First-principles data

When the reaction O-[C4H12NSi]* + Zr(NMe2)4 → O-Zr(NMe2)3* + [C4H12NSi]NMe2* (Zr(NMe2)4 = tetrakis(dimethylamido)zirconium) at a full inhibitor layer of bis(dimethylamino)dimethylsilane (bound by SiMe2(NMe2)2 + H* → SiC4H12N* + C2H7N; 2.3 per nm²), less one molecule per cell, on hydroxylated monoclinic ZrO2(-111), with 4.5 bridging OH per nm² (1.33 nm² cell) is calculated with HSE06-D3(BJ)//r2SCAN+rVV10 (remark: not checked against measurements; other bonds change too), the reaction energy before product desorption, relative to the separated reactants is 0.37 eV.